three-coordinated Si defect (2 × Si, 1 × O neighbors) near the interface of Si(001) with HfO₂, 0.6 Å into the Si from interface 2, the lower (001) face of Si against HfO2, total charge 0, reaction: Si• + H2O → Si-OH + H by HISS (remark: one path at one site in one model; the released atom ends up bonded, not free; an end point may not be fully relaxed; not checked against measurements) -> final-state energy on the reaction path, measured from the unreacted neutral dangling bond and isolated H₂O -0.69 eV
non-crystalline HfO₂ layer over a non-crystalline InGa₃Zn₂O₈ underlayer, Hf atom (bonded to 6 O at 2.00 to 2.25 Å; 2.6 Å from the defect's centre; 0.1 Å into the amorphous HfO2 from the interface) at an O vacancy (charge +2; 2.0 Å into the amorphous HfO2 from the interface) in a stack by PBEsol ΔSCF on HSE06 geometries (remark: atoms' shifts narrowly missed their lab check; one small model of the interface; the frozen core made Hf's shifts 21% too large in test molecules) -> ΔE_B(Hf 4f) referenced to the average line position inside the a-HfO₂ layer without the defect 0.44 eV, initial-state contribution to the Hf 4f core-level shift relative to the mean line position inside defect-free amorphous HfO₂ 0.45 eV, screening contribution to the Hf 4f binding-energy shift with respect to the average inside the a-HfO₂ without the defect -0.01 eV
interstitial Rh in amorphous Si₄O₅N₂, charge 0, mean over cells by r²SCAN (remark: a learned potential made the glass) -> Bader atomic charge of Rh at the migration starting point -0.07 e, net spin moment at the start of migration 1 Bohr magnetons, distance from Rh to its nearest atom at the start of migration 2.03 Å, network deformation energy of the glass in the initial configuration of the diffusion hop 2.91 eV
a-SiO₂ at a surface coverage of 4.1 OH/nm², reaction O-H* + Zr(NMe2)4 → O-Zr(NMe2)3* + HNMe2 (first ligand exchange), 1.45 nm² cell by r2SCAN+rVV10 (remark: not checked against measurements; one patch of a glass that a learned potential made; other bonds change too) -> overall reaction energy ΔE (isolated reactants → isolated products) -1.64 eV, energy of the adsorbed products relative to the separated reactants, prior to desorption -2.50 eV, energy cost of releasing the product molecule from the surface into the gas phase 0.86 eV
Si at the Σ11 (332)[1-10] symmetric tilt grain boundary in fcc Cu, 0.83 solute atoms per nm² by r²SCAN (remark: this method missed its lab check) -> minimum segregation energy over all sites, relative to the most stable bulk Cu site (negative if bound) -0.21 eV
the aqueous cleavage of the Si-C bond of Si(OH)3-CH2SiH3 (a cluster model of SiC or SiCO) by HF, 6 further explicit waters, etchant at 1 mol/L, dissociative path by ωB97M-V/SMD//B3LYP-D4 (remark: this method missed its lab check) -> electronic part (gas phase) of the Gibbs activation barrier at 25 °C 91.9 kJ/mol, continuum solvation correction ΔΔG_solv to the free-energy barrier at 25 °C 3.6 kJ/mol, ZPE contribution to ΔG‡ at 25 °C 6.5 kJ/mol, thermal enthalpy contribution to the Gibbs free energy of activation at 25 °C -2.8 kJ/mol, entropy term (-TΔS) of the free energy barrier at 25 °C 60.3 kJ/mol
baddeleyite (zirconium oxide), Sr replacing Zr adjacent to Ta replacing Zr (Sr_Zr–Ta_Zr), in its lowest form at each charge by DD-r2SCAN (remark: not checked against measurements) -> transition level ε(2-/-) measured from the VBM 5.34 eV, ∂(ε(-1/-2) − E_VBM)/∂P 18 meV/GPa, pressure derivative of the (-1/-2) level depth below the conduction-band minimum -16 meV/GPa
OsAl in Pm-3m, Ti migration by the vacancy mechanism, on Al's site, paired with a vacancy of Al by RPBE on r2SCAN geometries (remark: the same calculation in r2SCAN missed its lab check) -> activation energy for diffusion with a frozen-in vacancy concentration 4.11 eV